* Ga₂CuPt₂MnTi₂ (#115): MACE-MPA-0 (machine-learned potential) lowest optical phonon frequency at Γ (imaginary shown as negative) 69.34 cm^-1
* beta-brass (ZnCu), (111) in-plane biaxial strain of +0.75%: GGA-PBEsol lowest optical phonon frequency at Γ (imaginary shown as negative) 202.5 cm^-1
* TiHf₃Se₈, 2D sheet: r²SCAN electron affinity χ 5.35 eV
* Ga₃In₄P₃As₄ (#160), under 6 GPa: r²SCAN calculated smallest valence-to-conduction band gap at the same k-point 0.649 eV
* WRhNiAg (P4mm): optPBE-vdW (remark: doubtful: it includes the strain energy of another functional's geometry) ΔEf 0.30 eV atom⁻¹
* Mg2Cd2ZnTe5 (Imm2): PET-OMat-S (machine-learned potential) V/N 34.2 Å3/atom
* Cu3Bi (Pmmn): PET-OMat-S (machine-learned potential) (remark: without LO-TO splitting) highest phonon wavenumber at q = 0 (without LO–TO splitting) 214 cm^-1
* Sn₇Ge₅ (#8): PET-OMAD-S (machine-learned potential) Hill shear modulus 14.60 GPa, Young's modulus (Voigt–Reuss–Hill average) 40.49 GPa, polycrystalline Poisson's ratio ν (Hill average) 0.387, longitudinal sound speed in the polycrystalline material 3.340 km s⁻¹, polycrystalline shear wave velocity 1.437 km s⁻¹, elastic-constant Debye temperature TD 169.1 K